SrPdIn in Pnma by r2SCAN with the coupling to phonons => Sommerfeld coefficient γ (r2SCAN, SOC-corrected where applicable) 4.27 mJ/(mol K²)
YCBr in C2/m by r2SCAN with the coupling to phonons => Sommerfeld coefficient γ (r2SCAN, SOC-corrected where applicable) 2.98 mJ/(mol K²)